DFT results

hybrid DFT (HSE06) run on m-HfO₂, Hf-site Nb paired with the O vacancy, charge -2, spin 1/2, on the O site with 4 Hf at a mean 2.20 Å, about C1 symmetry, nucleus: Hf with 6 O at 2.10 to 2.22 Å, 3.09 Å from the atom with the most spin (remark: hardly checked against measurements for such a metal; the isotropic part lacks core polarization) finished: isotropic hyperfine coupling constant of ¹⁷⁷Hf = 19.9 MHz, ¹⁷⁷Hf anisotropic hyperfine parameter b (A∥ = a + 2b) = -2.39 MHz